Formula	Symmetry	Theory	Remark	one-third of the trace of the high-frequency dielectric tensor	n_avg (long-wavelength limit, mean over directions)
C7H4Cl2Se	P21/m, monoclinic	r²SCAN+D3(BJ)-ATM	doubtful	4.313	2.077